{"compound": "HgZnSe2", "space_group": "P63mc", "method": "PBE+D4", "remark": "doubtful: it includes the strain energy of another functional's geometry", "ΔHf [eV per atom]": -0.4}
{"compound": "CaPbCl4", "space_group": "R-3m", "system": "superlattice period 2 + 2", "method": "GGA-PBEsol", "ΔHf [eV per atom]": -1.8}
{"compound": "CuPt-ordered InGaSb2", "space_group": "R3m", "method": "PBE+D3(BJ)", "ΔHf [eV per atom]": -0.1}
{"compound": "AlInMnNi", "space_group": "P4mm", "system": "superlattice period 1 + 1", "method": "r²SCAN", "remark": "doubtful: it includes the strain energy of another functional's geometry", "ΔHf [eV per atom]": -0.3}